Computed values

Bis(ethylcyclopentadienyl)ruthenium adsorbed on a full inhibitor layer of butanoic acid (bound by nPrCOOH + OH* → C4H7O2* + H2O; 0.7 per nm²) on methylated amorphous SiO₂ as a model for SiOCH, with 2.8 Si–CH₃ nm⁻² and 1.4 OH nm⁻² (surface cell area 1.45 nm²) was studied in r2SCAN+rVV10 (remark: not checked against measurements; one patch of a glass that a learned potential made; the slab may have a lower form), where its energy change on adsorption of the intact molecule (negative if bound) equals -0.69 eV.